Calculated properties

crystal	system	method	remark	electron binding energy of occupied level 43, numbered downward from the highest with degenerate levels taken together [eV]	electron binding energy of occupied level 44, numbered downward from the highest with degenerate levels taken together [eV]	electron binding energy of occupied level 45, numbered downward from the highest with degenerate levels taken together [eV]	electron binding energy of occupied level 46, numbered downward from the highest with degenerate levels taken together [eV]	electron binding energy of occupied level 47, numbered downward from the highest with degenerate levels taken together [eV]	electron binding energy of occupied level 48, numbered downward from the highest with degenerate levels taken together [eV]
gaseous Cu(OH)(iPr-amd)	name: (N,N'-diisopropylacetamidinato)(hydroxo)copper	G0W0@ωB97X-D3(BJ)//ωB97X-D3(BJ)	not checked against measurements	16.4	16.8	16.9	17.6	18.9	20.3